Calculated properties

solid C16H36N2O2Sb2 (SMILES CC(C)(C)[O][Sb]12=[Sb]([O]C(C)(C)C)([N]1C(C)(C)C)[N]2C(C)(C)C), molecular crystal, space group P21/c, 2 formula units per primitive cell; rev-vdW-DF2; mean r(Sb–O) 2.034 Å; mean r(Sb–N) 2.054 Å; mean Sb-Sb bond length 3.185 Å; shortest non-bonded Sb...H distance between molecules 3.09 Å; shortest non-bonded Sb...C distance between molecules 3.91 Å; closest approach of hydrogen atoms in different molecules 2.14 Å